First-principles data

| Crystal | Symmetry | Method | Remark | Enthalpy of mixing ΔH$_{mix}$ from the P63/mmc end members CaBi and PtBi [meV/atom] |
|---|---|---|---|---|
| CaPtBi2 | P-6m2 | DFT-HSE06 | doubtful: the cell and its end members may not have kept one structure | 177.6 |
| CaPt$_{5}$Bi$_{6}$ | R32 | PET-OMat-S (machine-learned potential) | doubtful: the cell and its end members may not have kept one structure | -4.972 |